Calculated properties

4H-SiC, Mg-O pair (Mg_Si–Oᵢ), energetically preferred configuration in each charge state / hybrid DFT (HSE06) (remark: not checked against measurements) / variation in defect formation energy with Fermi level at the top of the valence band, charge state -2, isotropic volume change of -1.5%: 379 meV / variation in defect formation energy with Fermi level at the top of the valence band, charge state -2, isotropic volume change of +1.5%: -374 meV / change in defect formation energy at -2% biaxial strain in the (001) plane for charge state -2, with the Fermi level at the VBM: 858 meV / change in defect formation energy at +2% biaxial strain in the (001) plane for charge state -2, with the Fermi level at the VBM: -1194 meV / ΔE_form (-1% strain, uniaxial stress ∥ [100], q = -2, EF at VBM, most stable orientation): 4 meV / ΔE_form (+1% strain, uniaxial stress ∥ [100], q = -2, EF at VBM, most stable orientation): -366 meV